DFT results

Crystal	System	Method	Remark	Shortest Mo-Mo bond distance [Å]	Maximum bond distance r_max(Mo–Mo) [Å]	r(Mo_surf–Si_ads) [Å]
bare Mo(110)	surface Mo atom (bonded to 10 Mo, and to Si of the adsorbate; 0.1 Å above the adsorbate-free surface's top heavy atom) beside reacted SiI4 (split into Si (on Mo) and 4 × I (on Mo)), coverage 0.89 per nm²	r²SCAN+rVV10	other products may be lower	2.70	3.23	2.62